Calculated properties

decomposition of chemisorbed or physisorbed CH3CH to surface-bound CH3C and H on Al/Ni-terminated NiAl(110) by harmonic transition-state theory on r2SCAN+rVV10//rev-vdW-DF2 (remark: the same calculation in rev-vdW-DF2 missed its lab check on barriers) -> log10 of the forward rate constant in s⁻¹ (200 °C) 10.8, log10 of the forward rate constant in s⁻¹ (300 °C) 11.3, log10 of the forward rate constant in s⁻¹ (400 °C) 11.6, log10 of the backward rate constant in s⁻¹ (300 °C, per site at unit coverages) 6.3
a-HfO2 (6.7 OH/nm²), reaction C3H9OSi* + H2O → C3H10OSi + OH* at a full inhibitor layer of (dimethylamino)trimethylsilane (bound by SiMe3(NMe2) + H* → SiC3H9* + C2H7N; 2.5 per nm²), in-plane cell area 1.19 nm² by HSE06-D3(BJ)//r2SCAN+rVV10 (remark: r2SCAN+rVV10 missed its lab check on layers' densities and losses; one patch of a glass that a learned potential made) -> activation barrier (from the adsorbed state) 1.09 eV, transition-state energy (relative to the separated reactants) 0.21 eV, reaction energy (from the separated reactants to the adsorbed products) -0.12 eV, reaction energy (from the separated reactants to the separated products) 0.62 eV, desorption energy of the gaseous product 0.74 eV
elementary step SiICH3* + * → SiCH3* + I* on tetragonal WSi2(112) with Si termination by rev-vdW-DF2 (remark: not checked against measurements) -> reaction energy (each species adsorbed separately) -0.28 eV
the gas-phase reaction BCl3(AsH3) → BCl3 + AsH3 by r2SCAN-D4//PBE0-D3(BJ) (remark: this method missed its lab check) -> bond dissociation enthalpy at 298 K -5.0 kJ/mol
two-atom system of uncharged Ca and Sb in free space, energies in the center-of-mass system, collision at zero impact parameter, lowest state found by scalar-relativistic PBE0 (remark: not checked against measurements) -> distance of closest approach (at 1000 eV) 0.605 Å, distance of closest approach (at 3000 eV) 0.4125 Å
bare Ta(110) substrate, ordered monolayer of the phosphonic acid C8H19O3P (R-PO(OH)2 → RPO3H* + ½ H2, R = octyl), 3.72 molecules/nm², 2 per cell by BEEF-vdW on rev-vdW-DF2 geometries (remark: not checked against measurements) -> reaction energy per molecule (from the uncoated surface and the gas, negative if favourable) -3.08 eV, work function of the uncoated surface 5.00 eV
a-Si3N4 surface bearing 4.3 NH2 groups and 4.3 NH groups per nm², reaction N-H* + MoO2Cl2 → N-MoO2Cl* + HCl at a full inhibitor layer of benzotriazole (bound by benzotriazole + NH2* → C6H4N3* + NH3; 3.4 per nm²), less one molecule per cell,, in-plane cell area 1.16 nm² by rev-vdW-DF2//r2SCAN+rVV10 (remark: not checked against measurements; its edge-sharing tetrahedra may be unusually reactive; one patch of a glass that a learned potential made; the slab has a lower form) -> transition-state energy (relative to the separated reactants) 0.46 eV, activation barrier (from the adsorbed state) 1.47 eV, reaction energy (from the separated reactants to the adsorbed products) 0.28 eV, reaction energy (from the separated reactants to the separated products) 0.06 eV
SiClF* ⟶ SiF* + Cl* at the Si-terminated (011) facet of RhSi (MnP structure type, lattice constants b < a < c) by r2SCAN+rVV10//rev-vdW-DF2 (remark: not checked against measurements) -> reaction energy (each species adsorbed separately) 0.08 eV
missing oxygen atom in amorphous In-Zn oxide with an In-to-Zn atomic ratio of 1:2, model 5 (156 atoms/cell) by HSE06 (remark: a learned potential made the glass; not checked against measurements; the RPA puts such levels lower in energy) -> transition level below conduction band (+2/0, between each charge's most stable site) -0.18 eV
GaInO4Zn (No. 10), Sn–vacancy defect pair (Sn_In–V_Zn), Ga and Zn ordered in rows, charge 0, spin 1/2, on the In site with 6 O at a mean 2.19 Å, about C1 symmetry, nucleus: Zn with 4 O at 1.97 to 1.99 Å, 1.99 Å from the atom with the most spin by DD-PBE0 on HSE06 geometries (remark: this charge is never the stable one; the isotropic part lacks core polarization) -> isotropic ⁶⁷Zn hyperfine coupling a -15.6 MHz, axial ⁶⁷Zn hyperfine coupling b (A∥ = a + 2b) -1.13 MHz
CH2CHC(O)CCHC adsorbed on the Mo(110) surface by rev-vdW-DF2 -> shortest bond from adsorbate C to surface Mo 2.01 Å, shortest bond from adsorbate O to surface Mo 2.11 Å, longest C-C bond length within the adsorbate 1.49 Å, C-O bond length within the adsorbate 1.37 Å
GaMe3 adsorbed on fluorinated bixbyite Y2O3(111), with 3.1 bridging F per nm², molecularly adsorbed at 0.52 per nm² by r2SCAN+rVV10 -> shortest bond from adsorbate C to surface Y 2.74 Å, shortest bond from adsorbate Ga to surface O 1.97 Å, largest change in Ga-C bond length on adsorption 0.088 Å, largest change in C-H bond length on adsorption 0.012 Å
gaseous TeI by ωB97M-V//PBE0-D3(BJ) (remark: spin-orbit coupling is treated only roughly) -> ground-state spin multiplicity 2
clean copper (111) surface, 1,3-diisopropylimidazol-2-ylidene adsorbed, surface cell area 1.48 nm², p = 10 Pa by transition-state theory on optB88-vdW//r2SCAN+rVV10 (remark: not checked against measurements) -> log10 of the equilibrium fractional coverage by the intact molecule, ignoring reactions (250 °C) 0.0
alpha-quartz O2Si, C–C defect pair (C_O–C_Si), defect charge -1, electron spin 1/2, point symmetry ~C1 by r2SCAN on HSE06 geometries (remark: this charge is never the stable one) -> net spin on all the C atoms 0.82 electrons, net spin on all the O atoms 0.15 electrons, net spin on all the Si atoms 0.03 electrons
amorphous In-Ga-Zn oxide (In:Ga:Zn = 3:1:1), O atom (neighbours Zn at 1.92 Å (which has 4 O), Zn at 1.94 Å (4 O), Zn at 1.96 Å (4 O), In at 2.17 Å (6 O); 2.98 Å from the defect) at an O vacancy (charge 0; the missing O was bonded to 2 In and 2 Zn; nearest metals In at 1.7 Å, Zn at 2.1 Å, In at 2.2 Å, Zn at 2.6 Å and Ga at 3.2 Å), 1 eV broadening, energy scale calibrated to ZnO's measured peak by LAK with a full core hole on r2SCAN geometries (remark: such values missed their lab check; a learned potential made the glass) -> onset of the O K-edge absorption (where the cross-section reaches 0.25 Mb) 532.22 eV, centroid of the O K-edge absorption (over 528 to 548 eV) 538.62 eV, peak energy of the O K-edge absorption (1st of 2 peaks) 535.3 eV, peak energy of the O K-edge absorption (2nd of 2 peaks) 543.8 eV